{"compound": "Bi1 Pr1", "space_group": "P4/mmm", "method": "r2SCAN+rVV10", "ΔE_f [eV/atom]": -0.96, "measured": "Bi1 Pr1 (NaCl type, Fm-3m): formation enthalpy = -47.8 kcal/mol"}
{"compound": "C₄H₅ON₂Br", "space_group": "P1̄", "method": "r2SCAN+rVV10", "ΔE_f [eV/atom]": -0.10}
{"compound": "La3Tl", "space_group": "Pm-3m", "method": "r²SCAN", "6p orbital population per Tl atom (occupied states)": 2.1, "DOS-weighted average of E − E_F over occupied Tl 6p states [eV]": -1.18}
{"compound": "Bi2 S1 Zr8", "space_group": "C2/m", "method": "r²SCAN", "unsigned quadrupole coupling constant (QCC) of S [MHz]": 3.12, "highest zero-field quadrupole resonance frequency of the S nuclei [MHz]": 1.56}
{"compound": "Ir1 Ni7 Zn4", "space_group": "P1̄", "method": "r²SCAN", "computed band gap including spin-orbit coupling [eV]": 0.00}
{"compound": "C1 Nb3 Si1", "space_group": "Cmcm", "method": "r²SCAN", "4d orbital population per Nb atom (occupied states)": 4.2, "DOS-weighted average of E − E_F over occupied Nb 4d states [eV]": -3.01, "3p orbital population per Si atom (occupied states)": 2.8, "DOS-weighted average of E − E_F over occupied Si 3p states [eV]": -3.70, "2p orbital population per C atom (occupied states)": 3.2, "DOS-weighted average of E − E_F over occupied C 2p states [eV]": -4.40}
{"compound": "Ba1 In4 Pt3", "space_group": "P4/mmm", "method": "r²SCAN", "Ba-site V_zz [×10²¹ V/m²]": 10.9, "electric field gradient asymmetry η at the barium nucleus": 0.00, "unsigned quadrupole coupling constant (QCC) of Ba [MHz]": 62.3, "highest zero-field quadrupole resonance frequency of the Ba nuclei [MHz]": 31.2, "In-site V_zz [×10²¹ V/m²]": 2.86, "electric field gradient asymmetry η at the indium nucleus": 0.28}
{"compound": "Na3 O3 P1 Se1", "space_group": "R3c", "method": "r2SCAN shifted to the HSE06 gap", "ordinary refractive index at 589 nm": 1.71, "refractive index for 589 nm light polarised parallel to the c-axis": 1.85}
{"compound": "C₈H₅Br₃FNO", "space_group": "P1̄", "method": "r2SCAN+rVV10", "electron effective mass m_e* at 3° from a [m_0]": 2.5, "electron effective mass at 16° from [011̄] [m_0]": 6.0, "electron effective mass at 12° from [011] [m_0]": 26}
{"compound": "AlAsO4", "space_group": "P21", "method": "r²SCAN", "m_h* along b [m_0]": 1.6, "a-axis hole mass m_h,a [m_0]": 5.8}
{"compound": "Ba2 Br2 Cu2 O11 Te4", "space_group": "P1̄", "method": "r2SCAN+U", "average volume per atom [Å³ per atom]": 17.9}
{"compound": "Ca2Pt4Ge3As", "space_group": "P-4m2", "method": "r²SCAN", "absorptive part of the interband relative permittivity at 3 eV": 6.3, "absorptive part of the interband relative permittivity at 5 eV": 7.0}